First-principles data

When an O atom (bonded to 1 In, 1 Ga and 1 Zn at 1.78 to 2.16 Å) in InGaZnO4 (amorphous, low density, 4.75 g/cm³) (defect-free, quenched sample 8) is calculated with LAK on r²SCAN geometries (remark: such values missed their lab check; a learned potential made the glass), the ¹⁷O quadrupolar coupling constant C_Q is 4.37 MHz.